Calculated properties

| Compound | Symmetry | Case | Functional | Remark | Specific surface energy [J/m^2] |
|---|---|---|---|---|---|
| (11-20) ordered Mg0.25Hg0.75Te surface | R3m, #160 | film 11.5 angstroms in thickness | PBEsol | - | 0.22 |
| (001) HfTiBi surface | Pnma, #62 | film 9.1 angstroms in thickness | rev-vdW-DF2 | doubtful: it includes the strain energy of another functional's geometry | 1.32 |
| (100) Ag3In surface | I4/mmm, #139 | film 8.3 angstroms in thickness | HSE06 | doubtful: it includes the strain energy of another functional's geometry | 0.83 |
| (11-20) Sc4GaC2Sb surface | P-6m2, #187 | film 8.3 angstroms in thickness | MACE-MPA-0 (machine-learned potential) | - | 1.27 |